Relaxed structures from a DFT study of Na on Ga's site at the threading edge (a-type) dislocation in GaN (P63mc)

They can include metastable forms and reference structures, such as a clean host or a free molecule. Learned potentials proposed many of the starting structures, and made any amorphous part.

The defect in the dipole's cell (Ga339N340Na, charge +2, net moment 2 μB), relaxed in r2SCAN:
680
Lattice="27.1075 0 -0.0001 1.6682 27.6389 -0.0003 0 0 10.3674" pbc="T T T"
Ga 18.019 8.406 -0.001
Ga 19.617 11.133 0.004
Ga 22.702 11.133 0.002
Ga 16.581 11.291 0.001
Ga 21.158 13.839 0.022
Ga 18.159 14.018 0.005
Ga 15.176 14.269 0.001
Ga 16.801 17.004 0.022
Ga 25.517 16.992 0.009
Ga 13.791 17.233 0.001
Ga 24.69 22.523 0.003
Ga 17.595 22.556 0.003
Ga 22.86 25.143 -0.001
Ga 19.424 25.167 0
Na 21.16 20.046 0.838
N 23.749 19.731 1.838
N 18.019 8.415 1.947
N 21.159 8.365 1.947
N 24.303 8.42 1.945
N 14.921 8.562 1.946
N 27.411 8.573 1.943
N 3.327 8.8 1.935
N 11.902 8.78 1.939
N 6.138 9.198 1.89
N 9.09 9.178 1.894
N 19.624 11.155 1.943
N 22.694 11.154 1.941
N 16.588 11.306 1.942
N 25.736 11.306 1.938
N 1.625 11.54 1.937
N 13.597 11.534 1.941
N 4.561 11.834 1.923
N 10.665 11.821 1.926
N 7.617 11.948 1.921
N 21.158 13.892 1.947
N 18.162 14.033 1.937
N 24.16 14.023 1.93
N 15.19 14.293 1.944
N 27.134 14.288 1.937
N 3.011 14.528 1.933
N 12.21 14.526 1.936
N 6.068 14.664 1.932
N 9.161 14.663 1.933
N 19.717 16.742 1.916
N 22.604 16.716 1.9
N 25.528 17.024 1.945
N 1.428 17.243 1.936
N 13.79 17.253 1.941
N 4.499 17.382 1.937
N 7.614 17.431 1.938
N 10.725 17.387 1.939
N 18.611 19.748 1.868
N 26.819 19.94 1.924
N 15.509 19.963 1.932
N 2.843 20.075 1.938
N 12.379 20.094 1.942
N 6.02 20.155 1.942
N 9.207 20.162 1.943
N 21.129 22.264 1.933
N 19.481 0.166 1.959
N 22.835 0.196 1.961
N 16.124 0.25 1.963
N 26.235 0.336 1.959
N 12.723 0.441 1.964
N 2.537 0.508 1.961
N 9.317 0.633 1.968
N 5.942 0.658 1.967
N 17.837 2.912 1.958
N 21.154 2.883 1.956
N 24.487 2.941 1.957
N 14.494 3.029 1.961
N 0.755 3.078 1.959
N 11.094 3.229 1.967
N 4.171 3.265 1.965
N 7.635 3.437 1.98
N 19.526 5.615 1.954
N 22.791 5.622 1.953
N 16.258 5.691 1.956
N 26.075 5.71 1.955
N 12.955 5.847 1.962
N 2.293 5.875 1.96
N 5.708 6.149 1.973
N 9.553 6.12 1.975
N 16.794 17.042 1.957
N 17.581 22.521 1.972
N 24.704 22.484 1.971
N 14.206 22.731 1.956
N 28.101 22.685 1.952
N 4.319 22.817 1.951
N 10.901 22.848 1.954
N 7.614 22.877 1.952
N 19.447 25.097 1.969
N 22.837 25.071 1.967
N 26.27 25.237 1.96
N 16.021 25.303 1.963
N 2.568 25.412 1.957
N 5.941 25.548 1.958
N 12.632 25.494 1.961
N 9.284 25.581 1.96
Ga 19.49 2.02 2.586
Ga 22.829 2.047 2.587
Ga 16.146 2.103 2.588
Ga 26.201 2.174 2.588
Ga 2.497 2.346 2.591
Ga 12.759 2.287 2.591
Ga 5.926 2.516 2.595
Ga 9.335 2.492 2.596
Ga 21.159 4.724 2.587
Ga 17.876 4.754 2.588
Ga 24.45 4.78 2.587
Ga 0.666 4.91 2.588
Ga 14.574 4.869 2.589
Ga 4.057 5.099 2.594
Ga 11.201 5.066 2.596
Ga 7.643 5.297 2.634
Ga 16.423 7.527 2.592
Ga 19.574 7.452 2.591
Ga 22.746 7.458 2.59
Ga 25.906 7.544 2.59
Ga 1.906 7.695 2.589
Ga 13.325 7.672 2.591
Ga 4.914 7.901 2.587
Ga 10.315 7.88 2.59
Ga 18.063 10.245 2.595
Ga 21.159 10.192 2.595
Ga 24.258 10.25 2.592
Ga 15.02 10.403 2.592
Ga 27.308 10.412 2.589
Ga 3.195 10.643 2.587
Ga 12.03 10.627 2.589
Ga 6.113 10.992 2.589
Ga 9.113 10.978 2.59
Ga 19.619 12.967 2.602
Ga 22.697 12.967 2.599
Ga 16.598 13.138 2.593
Ga 25.725 13.136 2.587
Ga 1.598 13.386 2.585
Ga 13.623 13.382 2.59
Ga 10.65 13.641 2.59
Ga 4.574 13.65 2.588
Ga 7.614 13.753 2.589
Ga 21.154 15.685 2.6
Ga 18.16 15.843 2.597
Ga 24.162 15.829 2.586
Ga 15.212 16.137 2.597
Ga 27.112 16.129 2.589
Ga 3.005 16.358 2.586
Ga 12.216 16.358 2.59
Ga 6.068 16.487 2.587
Ga 9.158 16.486 2.588
Ga 16.944 18.892 2.572
Ga 25.388 18.873 2.56
Ga 1.326 19.077 2.578
Ga 13.893 19.089 2.584
Ga 4.454 19.214 2.582
Ga 10.771 19.219 2.584
Ga 7.614 19.262 2.583
Ga 19.197 21.511 2.629
Ga 23.082 21.457 2.636
Ga 15.813 21.781 2.587
Ga 26.484 21.751 2.581
Ga 2.698 21.902 2.581
Ga 12.515 21.924 2.584
Ga 5.982 21.987 2.583
Ga 9.247 21.995 2.584
Ga 21.14 24.165 2.578
Ga 24.602 24.327 2.584
Ga 17.679 24.371 2.585
Ga 28.019 24.516 2.584
Ga 14.279 24.571 2.586
Ga 4.284 24.653 2.585
Ga 7.618 24.715 2.586
Ga 10.936 24.688 2.586
Ga 22.828 26.945 2.585
Ga 19.46 26.971 2.586
Ga 26.233 27.081 2.586
Ga 2.535 27.249 2.587
Ga 16.054 27.152 2.587
Ga 12.653 27.342 2.589
Ga 5.933 27.393 2.588
Ga 9.292 27.43 2.589
Ga 7.608 8.447 2.716
Ga 22.639 18.439 2.664
Ga 19.716 18.455 2.732
N 21.198 19.645 3.044
N 22.831 2.073 4.549
N 26.204 2.209 4.549
N 21.159 4.742 4.545
N 17.876 4.771 4.546
N 24.45 4.801 4.545
N 0.664 4.937 4.547
N 14.574 4.89 4.55
N 16.424 7.524 4.537
N 19.575 7.455 4.538
N 22.746 7.462 4.537
N 25.904 7.545 4.534
N 1.899 7.687 4.529
N 13.33 7.661 4.532
N 4.896 7.883 4.52
N 10.33 7.861 4.523
N 7.606 8.158 4.511
N 18.054 10.232 4.536
N 21.159 10.185 4.535
N 24.266 10.239 4.533
N 15.003 10.377 4.533
N 27.323 10.39 4.53
N 3.209 10.621 4.527
N 12.014 10.603 4.53
N 6.13 10.946 4.507
N 9.094 10.93 4.509
N 19.607 12.947 4.536
N 22.706 12.95 4.533
N 16.564 13.097 4.531
N 25.752 13.103 4.525
N 1.617 13.361 4.528
N 13.6 13.354 4.533
N 4.591 13.623 4.521
N 10.631 13.612 4.524
N 7.613 13.728 4.519
N 21.146 15.65 4.526
N 18.102 15.773 4.525
N 24.199 15.779 4.516
N 15.192 16.112 4.537
N 27.125 16.106 4.529
N 3.017 16.338 4.528
N 12.2 16.336 4.531
N 6.073 16.471 4.527
N 9.151 16.47 4.528
N 16.874 18.878 4.52
N 25.42 18.859 4.512
N 1.342 19.066 4.529
N 13.863 19.076 4.534
N 4.46 19.208 4.533
N 10.76 19.212 4.535
N 7.613 19.258 4.534
N 2.696 21.916 4.545
N 12.516 21.935 4.548
N 5.982 22 4.543
N 9.248 22.007 4.544
N 28.019 24.549 4.549
N 4.286 24.681 4.548
N 7.619 24.738 4.549
N 19.489 2.041 4.55
N 16.142 2.129 4.552
N 12.753 2.321 4.556
N 2.501 2.384 4.555
N 5.93 2.545 4.566
N 9.33 2.521 4.566
N 4.058 5.132 4.558
N 11.198 5.097 4.56
N 7.638 5.317 4.594
N 19.545 18.324 4.614
N 22.74 18.331 4.554
N 19.191 21.508 4.599
N 23.102 21.494 4.6
N 15.812 21.79 4.558
N 26.484 21.762 4.552
N 21.137 24.175 4.556
N 17.676 24.4 4.554
N 24.605 24.367 4.552
N 14.277 24.599 4.552
N 10.935 24.711 4.55
N 19.456 26.992 4.554
N 22.829 26.967 4.553
N 26.237 27.118 4.55
N 16.048 27.185 4.554
N 2.539 27.287 4.551
N 5.937 27.424 4.554
N 12.648 27.373 4.556
N 9.291 27.457 4.556
Ga 21.138 19.255 5.017
Ga 19.481 0.195 5.178
Ga 22.843 0.232 5.177
Ga 16.116 0.284 5.178
Ga 26.241 0.375 5.179
Ga 2.541 0.543 5.18
Ga 12.715 0.475 5.18
Ga 5.942 0.68 5.18
Ga 9.313 0.655 5.181
Ga 17.837 2.934 5.178
Ga 21.156 2.905 5.177
Ga 24.49 2.967 5.177
Ga 0.755 3.107 5.178
Ga 14.492 3.053 5.178
Ga 4.171 3.295 5.178
Ga 11.09 3.256 5.179
Ga 7.633 3.442 5.181
Ga 19.528 5.623 5.178
Ga 22.79 5.631 5.177
Ga 16.263 5.696 5.177
Ga 26.071 5.719 5.175
Ga 12.962 5.85 5.174
Ga 2.286 5.881 5.172
Ga 9.549 6.127 5.172
Ga 5.712 6.158 5.171
Ga 18.019 8.402 5.182
Ga 21.159 8.357 5.182
Ga 24.304 8.409 5.18
Ga 14.923 8.542 5.182
Ga 27.408 8.556 5.179
Ga 3.317 8.782 5.179
Ga 11.911 8.76 5.181
Ga 9.059 9.133 5.168
Ga 6.165 9.154 5.166
Ga 19.617 11.129 5.189
Ga 22.7 11.131 5.187
Ga 16.57 11.271 5.186
Ga 25.752 11.276 5.182
Ga 1.634 11.518 5.177
Ga 13.586 11.508 5.18
Ga 4.578 11.812 5.176
Ga 10.646 11.798 5.178
Ga 7.616 11.932 5.177
Ga 21.156 13.846 5.189
Ga 18.12 13.971 5.195
Ga 24.193 13.972 5.189
Ga 15.166 14.263 5.181
Ga 27.156 14.26 5.176
Ga 3.03 14.509 5.178
Ga 12.189 14.505 5.181
Ga 6.074 14.654 5.179
Ga 9.152 14.652 5.18
Ga 22.641 16.577 5.235
Ga 16.768 17.018 5.17
Ga 25.547 17.004 5.163
Ga 1.445 17.228 5.178
Ga 13.766 17.236 5.183
Ga 4.508 17.376 5.179
Ga 7.612 17.429 5.179
Ga 10.712 17.38 5.181
Ga 23.841 19.733 5.238
Ga 26.85 19.94 5.179
Ga 15.453 19.963 5.185
Ga 2.856 20.081 5.178
Ga 12.356 20.098 5.182
Ga 6.023 20.163 5.178
Ga 9.2 20.169 5.18
Ga 21.126 22.323 5.24
Ga 24.73 22.539 5.191
Ga 17.56 22.566 5.194
Ga 28.11 22.718 5.18
Ga 4.323 22.842 5.178
Ga 14.195 22.761 5.183
Ga 7.614 22.897 5.178
Ga 10.896 22.869 5.18
Ga 19.431 25.135 5.175
Ga 22.852 25.111 5.175
Ga 16.009 25.342 5.182
Ga 26.28 25.283 5.181
Ga 2.575 25.45 5.18
Ga 12.624 25.523 5.181
Ga 5.945 25.576 5.179
Ga 9.282 25.605 5.18
Ga 19.65 16.578 5.258
Ga 18.453 19.733 5.255
N 21.162 19.521 6.846
N 19.481 0.173 7.144
N 22.84 0.205 7.142
N 16.12 0.258 7.145
N 26.236 0.338 7.143
N 12.721 0.443 7.147
N 2.538 0.508 7.145
N 17.836 2.915 7.141
N 21.155 2.886 7.14
N 24.489 2.943 7.14
N 14.492 3.031 7.144
N 0.756 3.078 7.142
N 4.172 3.265 7.149
N 19.526 5.616 7.137
N 22.791 5.623 7.137
N 16.257 5.691 7.14
N 26.076 5.711 7.138
N 12.954 5.847 7.146
N 2.294 5.875 7.144
N 18.018 8.414 7.131
N 21.159 8.365 7.131
N 24.304 8.419 7.129
N 14.92 8.561 7.13
N 27.412 8.573 7.127
N 3.328 8.8 7.118
N 11.902 8.779 7.122
N 6.138 9.197 7.074
N 9.089 9.177 7.077
N 19.623 11.153 7.127
N 22.695 11.152 7.125
N 16.585 11.302 7.128
N 25.739 11.303 7.124
N 1.626 11.539 7.12
N 13.595 11.531 7.124
N 4.561 11.833 7.107
N 10.664 11.821 7.109
N 7.617 11.947 7.105
N 21.158 13.886 7.115
N 18.152 14.027 7.132
N 24.166 14.021 7.124
N 15.185 14.287 7.126
N 27.138 14.282 7.12
N 3.013 14.527 7.117
N 12.207 14.524 7.12
N 6.068 14.663 7.115
N 9.16 14.662 7.117
N 22.618 16.688 7.138
N 16.778 17.035 7.119
N 25.541 17.018 7.108
N 1.435 17.243 7.12
N 13.779 17.253 7.126
N 4.502 17.383 7.121
N 7.613 17.432 7.122
N 10.721 17.388 7.124
N 26.842 19.936 7.127
N 15.47 19.96 7.135
N 2.852 20.076 7.127
N 12.363 20.095 7.131
N 6.021 20.155 7.128
N 9.203 20.163 7.129
N 14.207 22.733 7.144
N 28.099 22.685 7.14
N 4.319 22.819 7.136
N 10.9 22.85 7.139
N 7.614 22.878 7.137
N 19.438 25.121 7.145
N 22.847 25.096 7.144
N 26.272 25.244 7.145
N 16.019 25.309 7.148
N 2.568 25.413 7.141
N 5.941 25.549 7.143
N 12.631 25.495 7.146
N 9.284 25.582 7.145
N 9.317 0.633 7.152
N 5.942 0.658 7.151
N 11.093 3.229 7.151
N 7.634 3.437 7.164
N 5.708 6.149 7.157
N 9.553 6.12 7.159
N 19.696 16.693 7.161
N 18.459 19.78 7.19
N 23.852 19.756 7.172
N 21.134 22.343 7.191
N 17.581 22.541 7.155
N 24.707 22.506 7.152
Ga 19.818 18.54 7.677
Ga 22.494 18.525 7.674
Ga 19.241 21.527 7.748
Ga 23.038 21.5 7.739
Ga 21.139 24.232 7.744
Ga 19.49 2.025 7.77
Ga 16.144 2.109 7.771
Ga 22.831 2.052 7.77
Ga 26.202 2.176 7.772
Ga 2.497 2.347 7.775
Ga 12.758 2.289 7.775
Ga 5.926 2.516 7.779
Ga 9.335 2.493 7.78
Ga 21.159 4.726 7.771
Ga 17.875 4.756 7.772
Ga 24.451 4.782 7.771
Ga 0.666 4.911 7.772
Ga 14.573 4.87 7.773
Ga 4.057 5.099 7.778
Ga 11.201 5.067 7.779
Ga 7.643 5.297 7.818
Ga 16.422 7.528 7.776
Ga 19.574 7.452 7.775
Ga 22.747 7.459 7.774
Ga 25.907 7.544 7.773
Ga 1.907 7.694 7.773
Ga 13.324 7.672 7.776
Ga 4.914 7.9 7.772
Ga 10.315 7.88 7.774
Ga 18.063 10.245 7.779
Ga 21.159 10.193 7.779
Ga 24.259 10.249 7.776
Ga 15.018 10.401 7.778
Ga 27.31 10.411 7.774
Ga 3.196 10.642 7.77
Ga 12.029 10.626 7.773
Ga 6.113 10.991 7.773
Ga 9.112 10.977 7.774
Ga 19.621 12.968 7.783
Ga 22.695 12.967 7.78
Ga 16.593 13.134 7.781
Ga 25.728 13.134 7.775
Ga 1.6 13.383 7.768
Ga 13.619 13.379 7.772
Ga 4.575 13.649 7.772
Ga 10.648 13.64 7.773
Ga 7.614 13.753 7.773
Ga 21.156 15.667 7.805
Ga 18.137 15.845 7.795
Ga 24.178 15.837 7.779
Ga 15.206 16.133 7.769
Ga 27.115 16.125 7.763
Ga 3.008 16.356 7.769
Ga 12.211 16.356 7.773
Ga 6.069 16.486 7.771
Ga 9.156 16.485 7.772
Ga 25.415 18.844 7.769
Ga 16.898 18.864 7.785
Ga 1.337 19.076 7.769
Ga 13.874 19.088 7.775
Ga 4.458 19.213 7.769
Ga 10.764 19.219 7.772
Ga 7.613 19.261 7.77
Ga 26.472 21.747 7.761
Ga 15.824 21.777 7.765
Ga 2.696 21.903 7.765
Ga 12.516 21.926 7.768
Ga 5.981 21.988 7.767
Ga 9.247 21.996 7.768
Ga 24.602 24.341 7.769
Ga 17.68 24.38 7.769
Ga 28.017 24.517 7.769
Ga 14.28 24.572 7.771
Ga 4.284 24.654 7.769
Ga 7.618 24.716 7.77
Ga 10.936 24.689 7.771
Ga 19.453 26.986 7.766
Ga 22.835 26.96 7.765
Ga 26.236 27.086 7.77
Ga 2.536 27.249 7.771
Ga 16.052 27.157 7.771
Ga 12.653 27.343 7.773
Ga 5.933 27.393 7.772
Ga 9.291 27.431 7.773
Ga 7.608 8.446 7.9
N 20.33 18.477 9.63
N 21.988 18.468 9.627
N 19.489 2.048 9.734
N 16.14 2.136 9.736
N 22.834 2.08 9.733
N 26.205 2.208 9.733
N 12.752 2.321 9.74
N 2.5 2.382 9.739
N 5.929 2.543 9.75
N 21.159 4.745 9.729
N 17.876 4.774 9.73
N 24.451 4.804 9.728
N 0.664 4.938 9.731
N 14.574 4.893 9.733
N 4.057 5.133 9.742
N 11.199 5.098 9.744
N 16.425 7.528 9.721
N 19.574 7.457 9.722
N 22.747 7.465 9.721
N 25.904 7.547 9.718
N 1.896 7.69 9.713
N 13.333 7.666 9.717
N 4.895 7.884 9.704
N 10.332 7.863 9.707
N 7.606 8.16 9.696
N 18.055 10.236 9.719
N 21.159 10.188 9.72
N 24.266 10.242 9.716
N 15.012 10.39 9.719
N 27.315 10.401 9.715
N 3.206 10.624 9.711
N 12.018 10.606 9.715
N 6.129 10.948 9.691
N 9.095 10.931 9.694
N 19.612 12.95 9.717
N 22.703 12.95 9.714
N 16.594 13.132 9.72
N 25.728 13.132 9.714
N 1.608 13.366 9.713
N 13.611 13.36 9.717
N 4.587 13.626 9.705
N 10.636 13.615 9.708
N 7.614 13.731 9.703
N 21.154 15.609 9.718
N 18.184 15.861 9.727
N 24.133 15.852 9.71
N 15.229 16.121 9.718
N 27.093 16.116 9.711
N 3.002 16.342 9.712
N 12.217 16.34 9.716
N 6.069 16.474 9.712
N 9.157 16.472 9.713
N 17.097 18.841 9.729
N 25.22 18.822 9.71
N 1.264 19.065 9.721
N 13.949 19.075 9.727
N 4.435 19.209 9.72
N 10.788 19.213 9.723
N 7.614 19.259 9.721
N 19.283 21.549 9.738
N 22.999 21.528 9.73
N 26.44 21.749 9.732
N 15.856 21.776 9.736
N 2.68 21.91 9.728
N 12.532 21.929 9.731
N 5.978 21.997 9.727
N 9.253 22.004 9.728
N 21.137 24.28 9.726
N 17.687 24.398 9.743
N 24.593 24.362 9.742
N 28.011 24.539 9.734
N 14.285 24.588 9.737
N 4.283 24.676 9.733
N 7.619 24.735 9.733
N 10.939 24.706 9.735
N 19.449 27.013 9.737
N 22.836 26.988 9.736
N 26.236 27.116 9.735
N 16.049 27.184 9.738
N 2.537 27.282 9.735
N 5.936 27.421 9.738
N 12.65 27.369 9.74
N 9.292 27.454 9.74
N 9.33 2.519 9.75
N 7.638 5.317 9.778
Ga 6.165 9.154 10.35
Ga 22.556 16.699 10.343
Ga 18.719 19.741 10.298
Ga 23.6 19.728 10.279
Ga 21.13 22.46 10.318
Ga 19.481 0.204 10.361
Ga 22.847 0.24 10.362
Ga 16.112 0.292 10.363
Ga 26.24 0.373 10.363
Ga 2.54 0.54 10.364
Ga 12.716 0.473 10.364
Ga 5.942 0.678 10.364
Ga 9.314 0.653 10.365
Ga 17.836 2.937 10.362
Ga 21.157 2.909 10.361
Ga 24.492 2.97 10.361
Ga 0.755 3.107 10.362
Ga 14.491 3.057 10.362
Ga 4.171 3.295 10.362
Ga 11.091 3.257 10.363
Ga 7.633 3.441 10.365
Ga 19.528 5.625 10.362
Ga 22.791 5.634 10.361
Ga 16.262 5.699 10.361
Ga 26.071 5.722 10.359
Ga 2.284 5.883 10.355
Ga 12.962 5.853 10.358
Ga 9.549 6.128 10.356
Ga 5.711 6.159 10.355
Ga 21.159 8.359 10.366
Ga 24.304 8.412 10.364
Ga 14.927 8.549 10.366
Ga 27.405 8.563 10.363
Ga 3.316 8.784 10.363
Ga 11.912 8.762 10.365
Ga 9.06 9.133 10.352
Ga 25.743 11.293 10.364
Ga 1.632 11.522 10.362
Ga 13.589 11.513 10.365
Ga 4.577 11.813 10.36
Ga 10.648 11.8 10.361
Ga 7.616 11.933 10.361
Ga 24.16 14.013 10.365
Ga 27.147 14.266 10.362
Ga 3.025 14.511 10.362
Ga 12.195 14.507 10.365
Ga 6.073 14.655 10.363
Ga 9.154 14.653 10.364
Ga 19.761 16.712 10.356
Ga 1.424 17.226 10.363
Ga 4.5 17.376 10.363
Ga 7.613 17.428 10.364
Ga 10.723 17.379 10.366
Ga 15.576 19.946 10.362
Ga 26.737 19.923 10.355
Ga 2.815 20.074 10.36
Ga 12.402 20.091 10.364
Ga 6.013 20.16 10.362
Ga 9.213 20.166 10.363
Ga 14.216 22.746 10.363
Ga 28.089 22.703 10.36
Ga 4.315 22.836 10.361
Ga 7.615 22.893 10.362
Ga 10.905 22.862 10.363
Ga 16.014 25.339 10.366
Ga 26.275 25.277 10.365
Ga 2.57 25.444 10.363
Ga 12.629 25.517 10.364
Ga 5.943 25.572 10.363
Ga 9.284 25.602 10.363
